Computed values

We ran PBE0-D3(BJ)/SMD//B3LYP-D4 on the aqueous cleavage of the Si-O bond of Si(CH3)(OH)2-OSiH3 (a cluster model of a low-k organosilicate) by acid hydrolysis with H3O⁺ (1 further explicit water, etchant at 1 mol/L, associative path) (remark: this method missed its lab check; with so few waters the barrier may be far off) and found that its Gibbs energy barrier at 25 °C (largest rise from the reactants or any minimum reached first) is 82.4 kJ/mol and its log10 of the Eyring rate per bond in s⁻¹ (25 °C, 1 mol/L of etchant) is -1.7.
We ran r2SCAN-D4/SMD//B3LYP-D4 on the aqueous reaction of water with the SiGe model cluster GeH2F-SiH3 that breaks the Ge–Si bond (3 further explicit waters, in pure water, direct path with no adduct) (remark: this method missed its lab check; ωB97M-V's barriers for Ge and SiGe are far above those from measured etch rates) and found that its Gibbs energy barrier at 25 °C (largest rise from the reactants or any minimum reached first) is 153.2 kJ/mol and its log10 of the Eyring rate per bond in s⁻¹ (25 °C, in pure water) is -14.0.
We ran ωB97M-V/SMD//B3LYP-D4 on Si-Si bond cleavage in SiH(SiH3)2-SiH3 (a cluster model of silicon) by OH⁻ in aqueous solution (2 further explicit waters, etchant at 1 mol/L, associative path) (remark: this method missed its lab check) and found that its Gibbs energy barrier at 25 °C (largest rise from the reactants or any minimum reached first) is 47.7 kJ/mol, its log10 of the Eyring rate per bond in s⁻¹ (25 °C, 1 mol/L of etchant) is 4.4 and its log10 of the second-order Eyring rate constant per bond in L mol⁻¹ s⁻¹ (25 °C, dilute limit) is 4.4.
We ran r2SCAN-D4/SMD//B3LYP-D4 on the aqueous oxidation of the Ge-Ge bond of Ge(OGeH3)(GeH3)2-GeH3 (a cluster model of germanium under its native oxide) by peracetic acid (3 further explicit waters, etchant at 1 mol/L, multistep oxidation) (remark: this method missed its lab check; ωB97M-V's barriers for Ge and SiGe are far above those from measured etch rates) and found that its Gibbs energy barrier at 25 °C (largest rise from the reactants or any minimum reached first) is 83.7 kJ/mol and its log10 of the Eyring rate per bond in s⁻¹ (25 °C, 1 mol/L of etchant) is -1.9.
We ran ωB97M-V/SMD//B3LYP-D4 on germanium-silicon bond oxidation by an aqueous etchant of H2O2 plus NH3 in the Ge(SiH3)(OH)2-SiH3 cluster used to model SiGe (3 further explicit waters, etchant at 1 mol/L, its parts already together, multistep oxidation) (remark: this method missed its lab check; ωB97M-V's barriers for Ge and SiGe are far above those from measured etch rates) and found that its Gibbs energy barrier at 25 °C (largest rise from the reactants or any minimum reached first) is 47.9 kJ/mol and its log10 of the Eyring rate per bond in s⁻¹ (25 °C, 1 mol/L of preassociated etchant) is 4.4.
We ran PBE0-D3(BJ)/SMD//B3LYP-D4 on the aqueous cleavage of the Si-O bond of Si(OSiH3)2(OH)-OH (a cluster model of SiO2) by H2F3⁻ (3 further explicit waters, etchant at 1 mol/L, associative path) (remark: this method missed its lab check) and found that its Gibbs energy barrier at 25 °C (largest rise from the reactants or any minimum reached first) is 56.5 kJ/mol and its log10 of the Eyring rate per bond in s⁻¹ (25 °C, 1 mol/L of etchant) is 2.9.
When the breaking of the Ti-O bond in a cluster model of TiO2, Ti(OH)2F-OTi(OH)3, on reaction with H3PO4 in the aqueous phase (3 further explicit waters, etchant at 1 mol/L, a path on which the metal first binds the new group) is calculated with PBE0-D3(BJ)/SMD//B3LYP-D4 (remark: this method missed its lab check; the vibrations don't confirm a saddle; the metal has fewer neighbors than in many solids, so may react far more easily than its film; the metal may hold too few waters; ωB97M-V's barriers on metals are below measured ones; forms with a further bridge, which can be much lower, were left out), the Gibbs energy barrier at 25 °C (largest rise from the reactants or any minimum reached first) is 48.4 kJ/mol.
When the aqueous cleavage of the Si-Br bond of Si(SiH3)3-Br (a cluster model of silicon after a halogen's etch) by water (helped by F⁻) (3 further explicit waters, etchant at 1 mol/L, associative path) is calculated with LC-ωPBE-D3(BJ)/SMD//B3LYP-D4 (remark: this method missed its lab check; rough, as its top isn't a saddle), the Gibbs energy barrier at 25 °C (largest rise from the reactants or any minimum reached first) is 25.5 kJ/mol and the log10 of the Eyring rate per bond in s⁻¹ (25 °C, 1 mol/L of etchant) is 8.3.
When Si–Si bond cleavage in the silicon cluster model SiH2(OH)-SiH3 by OH⁻ in the presence of N(CH3)4⁺ in aqueous solution (3 further explicit waters, etchant at 1 mol/L, its parts already together, associative path) is calculated with ωB97M-V/SMD//B3LYP-D4 (remark: this method missed its lab check), the Gibbs energy barrier at 25 °C (largest rise from the reactants or any minimum reached first) is 53.2 kJ/mol and the log10 of the Eyring rate per bond in s⁻¹ (25 °C, 1 mol/L of preassociated etchant) is 3.5.
We ran LC-ωPBE-D3(BJ)/SMD//B3LYP-D4 on aqueous-phase rupture of the Zr–N linkage in Zr(OH)3-NHZr(OH)3, a molecular model of surface-oxidised zirconium nitride, by H2O2 whose O–O bond stays unbroken (3 further explicit waters, etchant at 1 mol/L, a path on which the metal first binds the new group) (remark: this method missed its lab check; the metal has fewer neighbors than in many solids, so may react far more easily than its film; the metal may hold too few waters; ωB97M-V's barriers on metals are below measured ones; forms with a further bridge, which can be much lower, were left out) and found that its Gibbs energy barrier at 25 °C (largest rise from the reactants or any minimum reached first) is 61.2 kJ/mol and its log10 of the Eyring rate per bond in s⁻¹ (25 °C, 1 mol/L of etchant) is 2.1.
We ran ωB97M-V/C-PCM//B3LYP-D4 on HF(aq) cleavage of Si-O in Si(CH2OH)(OH)2-OSiH3, a model cluster for a low-k film or a monolayer of silane (3 further explicit waters, etchant at 1 mol/L, associative path) (remark: this method missed its lab check) and found that its Gibbs energy barrier at 25 °C (largest rise from the reactants or any minimum reached first) is 63.5 kJ/mol and its log10 of the Eyring rate per bond in s⁻¹ (25 °C, 1 mol/L of etchant) is 1.7.
When Si–N bond scission by NH4⁺/HF2⁻ in water for the Si(NH2)2(OH)-N(SiH3)2 cluster model of silicon nitride (3 further explicit waters, etchant at 1 mol/L, its parts already together, associative path) is calculated with ωB97M-V/SMD//B3LYP-D4 (remark: this method missed its lab check; probably overstates the barrier, as another protonated group would leave first; another path, with a much lower barrier, may be taken instead; ωB97M-V's Si-N barriers are far below those from measured etch rates), the Gibbs energy barrier at 25 °C (largest rise from the reactants or any minimum reached first) is 81.1 kJ/mol and the log10 of the Eyring rate per bond in s⁻¹ (25 °C, 1 mol/L of preassociated etchant) is -1.4.
When the aqueous oxidation of the Si-Ge bond of SiF3-GeH3 (a cluster model of SiGe) by HO2⁻ (3 further explicit waters, etchant at 1 mol/L, an alternative to the lowest path found, multistep oxidation) is calculated with PBE0-D3(BJ)/SMD//B3LYP-D4 (remark: this method missed its lab check; rough, as a constrained structure stands in for a saddle; ωB97M-V's barriers for Ge and SiGe are far above those from measured etch rates), the Gibbs energy barrier at 25 °C (largest rise from the reactants or any minimum reached first) is 49.3 kJ/mol.
When aqueous Cl2 oxidizing the Si-Si bond of the silicon model cluster SiH3-SiH3 (3 further explicit waters, etchant at 1 mol/L, one-step oxidation) is calculated with DLPNO-CCSD(T)/CBS//B3LYP-D4 plus ωB97M-V/SMD solvation (remark: this method missed its lab check), the Gibbs energy barrier at 25 °C (largest rise from the reactants or any minimum reached first) is 101.4 kJ/mol and the log10 of the Eyring rate per bond in s⁻¹ (25 °C, 1 mol/L of etchant) is -5.0.
We ran ωB97M-V/SMD//B3LYP-D4 on the aqueous oxidation of the Si-C bond of Si(OH)F2-CH2SiH3 (a cluster model of SiC or SiCO) by H2O2 with F⁻ (3 further explicit waters, etchant at 1 mol/L, its parts already together, multistep oxidation) (remark: this method missed its lab check; probably too high, as this functional overestimates saddles with a long O-O bond) and found that its Gibbs energy barrier at 25 °C (largest rise from the reactants or any minimum reached first) is 124.9 kJ/mol and its log10 of the Eyring rate per bond in s⁻¹ (25 °C, 1 mol/L of preassociated etchant) is -9.1.
When the breaking of the In-As bond in a cluster model of InAs, In(OH)2(H2O)-AsH2, on reaction with HF in the aqueous phase (2 further explicit waters, etchant at 1 mol/L, an alternative to the lowest path found, a path on which the metal first binds the new group) is calculated with PBE0-D3(BJ)/SMD//B3LYP-D4 (remark: this method missed its lab check; rough, as a constrained structure stands in for a saddle; the metal has fewer neighbors than in many solids, so may react far more easily than its film; the metal may hold too few waters; ωB97M-V's barriers on metals are below measured ones), the Gibbs energy barrier at 25 °C (largest rise from the reactants or any minimum reached first) is 102.8 kJ/mol.
We ran r2SCAN-D4/SMD//B3LYP-D4 on the aqueous oxidation of the Si-Si bond of SiH(OSiH3)(SiH3)-SiH3 (a cluster model of silicon's native oxide) by ClO⁻ (3 further explicit waters, etchant at 1 mol/L, an alternative to the lowest path found, multistep oxidation) (remark: this method missed its lab check; only the oxidant's O transfer was searched, and its Cl transfer may be much faster) and found that its Gibbs energy barrier at 25 °C (largest rise from the reactants or any minimum reached first) is 37.6 kJ/mol.
When the aqueous oxidation of the Ge-Ge bond of Ge(OH)3-GeH3 (a cluster model of germanium) by peracetic acid with HF (3 further explicit waters, etchant at 1 mol/L, its parts already together, multistep oxidation) is calculated with r2SCAN-D4/SMD//B3LYP-D4 (remark: this method missed its lab check; ωB97M-V's barriers for Ge and SiGe are far above those from measured etch rates), the Gibbs energy barrier at 25 °C (largest rise from the reactants or any minimum reached first) is 73.1 kJ/mol and the log10 of the Eyring rate per bond in s⁻¹ (25 °C, 1 mol/L of preassociated etchant) is 0.0.
We ran PBE0-D3(BJ)/SMD//B3LYP-D4 on the breaking of the In-N bond in a cluster model of InN, InCl2(H2O)-NHIn(OH)2(H2O), on reaction with H3PO4 in the aqueous phase (3 further explicit waters, etchant at 1 mol/L, an alternative to the lowest path found, a path on which the metal first binds the new group) (remark: this method missed its lab check; the metal has fewer neighbors than in many solids, so may react far more easily than its film; the metal may hold too few waters; ωB97M-V's barriers on metals are below measured ones; forms with a further bridge, which can be much lower, were left out) and found that its Gibbs energy barrier at 25 °C (largest rise from the reactants or any minimum reached first) is 69.3 kJ/mol.
When the aqueous cleavage of the Si-O bond of SiH(CH3)2-OSiH3 (a cluster model of a silylated oxide or low-k film) by F⁻ (3 further explicit waters, etchant at 1 mol/L, associative path) is calculated with LC-ωPBE-D3(BJ)/SMD//B3LYP-D4 (remark: this method missed its lab check), the Gibbs energy barrier at 25 °C (largest rise from the reactants or any minimum reached first) is 78.6 kJ/mol and the log10 of the Eyring rate per bond in s⁻¹ (25 °C, 1 mol/L of etchant) is -1.0.
We ran ωB97M-V/SMD//B3LYP-D4 on the aqueous cleavage of the Si-C bond of Si(OSiH3)2(OH)-CH3 (a cluster model of a low-k organosilicate) by H3PO4 (3 further explicit waters, etchant at 1 mol/L, direct path with no adduct) (remark: this method missed its lab check) and found that its Gibbs energy barrier at 25 °C (largest rise from the reactants or any minimum reached first) is 189.9 kJ/mol, its log10 of the Eyring rate per bond in s⁻¹ (25 °C, 1 mol/L of etchant) is -20.5 and its log10 of the second-order Eyring rate constant per bond in L mol⁻¹ s⁻¹ (25 °C, dilute limit) is -20.5.
When the aqueous cleavage of the Si-N bond of Si(OH)3-N(SiH3)2 (a cluster model of silicon nitride) by H3PO4 with H3O⁺ (3 further explicit waters, etchant at 1 mol/L, its parts already together, associative path) is calculated with r2SCAN-D4/SMD//B3LYP-D4 (remark: this method missed its lab check; ωB97M-V's Si-N barriers are far below those from measured etch rates), the Gibbs energy barrier at 25 °C (largest rise from the reactants or any minimum reached first) is 62.1 kJ/mol and the log10 of the Eyring rate per bond in s⁻¹ (25 °C, 1 mol/L of preassociated etchant) is 1.9.
We ran ωB97M-V/SMD//B3LYP-D4 on Si–N bond scission by aqueous HF/HCl in the SiN_x model cluster Si(NHSiH3)2(NH2)-NH2 (3 further explicit waters, etchant at 1 mol/L, its parts already together, an alternative to the lowest path found, associative path) (remark: this method missed its lab check; ωB97M-V's Si-N barriers are far below those from measured etch rates) and found that its Gibbs energy barrier at 25 °C (largest rise from the reactants or any minimum reached first) is 43.4 kJ/mol.
When the aqueous cleavage of the Si-O bond of SiF3-OSi(NH2)3 (a cluster model of silicon oxynitride) by water (helped by H3PO4) (3 further explicit waters, etchant at 1 mol/L, an alternative to the lowest path found, associative path) is calculated with ωB97M-V/C-PCM//B3LYP-D4 (remark: this method missed its lab check; rough, as a constrained structure stands in for a saddle), the Gibbs energy barrier at 25 °C (largest rise from the reactants or any minimum reached first) is 51.6 kJ/mol.
When the aqueous cleavage of the Ge-O bond of Ge(OGeH3)(OH)2-OGeH3 (a cluster model of GeO2) by H2O2 (keeping its O-O bond) (3 further explicit waters, etchant at 1 mol/L, associative path) is calculated with ωB97M-V/SMD//B3LYP-D4 (remark: this method missed its lab check), the Gibbs energy barrier at 25 °C (largest rise from the reactants or any minimum reached first) is 58.1 kJ/mol, the log10 of the Eyring rate per bond in s⁻¹ (25 °C, 1 mol/L of etchant) is 2.6 and the log10 of the second-order Eyring rate constant per bond in L mol⁻¹ s⁻¹ (25 °C, dilute limit) is 2.6.
We ran LC-ωPBE-D3(BJ)/SMD//B3LYP-D4 on the aqueous cleavage of the Ga-P bond of Ga(OH)2(H2O)-PH2 (a cluster model of GaP) by H3PO4 (4 further explicit waters, etchant at 1 mol/L, a path on which the metal first binds the new group) (remark: this method missed its lab check; the metal has fewer neighbors than in many solids, so may react far more easily than its film; the metal may hold too few waters; ωB97M-V's barriers on metals are below measured ones) and found that its Gibbs energy barrier at 25 °C (largest rise from the reactants or any minimum reached first) is 55.7 kJ/mol and its log10 of the Eyring rate per bond in s⁻¹ (25 °C, 1 mol/L of etchant) is 3.0.
We ran LC-ωPBE-D3(BJ)/SMD//B3LYP-D4 on the aqueous cleavage of the Si-O bond of Si(CH2OH)(OH)2-OSiH3 (a cluster model of a low-k film or a silane's monolayer) by water (helped by H3PO4) (3 further explicit waters, etchant at 1 mol/L, associative path) (remark: this method missed its lab check) and found that its Gibbs energy barrier at 25 °C (largest rise from the reactants or any minimum reached first) is 70.0 kJ/mol and its log10 of the Eyring rate per bond in s⁻¹ (25 °C, 1 mol/L of etchant) is 0.5.
We ran ωB97M-V/SMD//B3LYP-D4 on the aqueous cleavage of the Si-O bond of Si(GeH3)3-OH (a cluster model of SiGe) by H3PO4 (3 further explicit waters, etchant at 1 mol/L, direct path with no adduct) (remark: this method missed its lab check) and found that its Gibbs energy barrier at 25 °C (largest rise from the reactants or any minimum reached first) is 67.8 kJ/mol, its log10 of the Eyring rate per bond in s⁻¹ (25 °C, 1 mol/L of etchant) is 0.9 and its log10 of the second-order Eyring rate constant per bond in L mol⁻¹ s⁻¹ (25 °C, dilute limit) is 0.9.
We ran ωB97M-V/C-PCM//B3LYP-D4 on OH⁻-mediated Si–O bond scission in the SiO2 model cluster Si(OH)3-OSi(OH)2F in water (3 further explicit waters, etchant at 1 mol/L, an alternative to the lowest path found, associative path) (remark: this method missed its lab check) and found that its Gibbs energy barrier at 25 °C (largest rise from the reactants or any minimum reached first) is 74.1 kJ/mol.
When Si-H cleavage in SiH(NH2)2-H + HF2⁻ (aq) (model cluster of hydrogen-rich nitride or polysilazane) (3 further explicit waters, etchant at 1 mol/L, a second alternative to the lowest path found, associative path) is calculated with ωB97M-V/C-PCM//B3LYP-D4 (remark: this method missed its lab check), the Gibbs energy barrier at 25 °C (largest rise from the reactants or any minimum reached first) is 103.4 kJ/mol.
When the aqueous cleavage of the Si-N bond of Si(CH2SiH3)(OH)2-NHSiH3 (a cluster model of SiCN) by HF with H3PO4 (3 further explicit waters, etchant at 1 mol/L, its parts already together, associative path) is calculated with PBE0-D3(BJ)/SMD//B3LYP-D4 (remark: this method missed its lab check; ωB97M-V's Si-N barriers are far below those from measured etch rates), the Gibbs energy barrier at 25 °C (largest rise from the reactants or any minimum reached first) is 45.2 kJ/mol and the log10 of the Eyring rate per bond in s⁻¹ (25 °C, 1 mol/L of preassociated etchant) is 4.9.
We ran PBE0-D3(BJ)/SMD//B3LYP-D4 on Si-C bond breaking by NH2O⁻ in the water-solvated Si(OH)2F-CH3 cluster model of a low-permittivity organosilicate (3 further explicit waters, etchant at 1 mol/L, an alternative to the lowest path found, associative path) (remark: this method missed its lab check) and found that its Gibbs energy barrier at 25 °C (largest rise from the reactants or any minimum reached first) is 148.6 kJ/mol.